- WO3 glass, reaction W-O + HF → W-F + H-O of one molecule with one W-O bond, at one 1.93 Å bond picked as typical, with the attacked W bonded to 6 O, and the leaving O to 2 W at an angle of 109° to the bond, with the molecule beside it, before it reacts: r2SCAN+rVV10 (remark: a learned potential made the glass; its cells are open ones, with large voids) separation between the W under attack and the departing O 1.92 angstrom, distance from the molecule-derived F to the attacked W site 3.99 angstrom, F(molecule)–H(transferred) distance 0.94 angstrom, O···H distance (leaving atom to transferred atom) 2.82 angstrom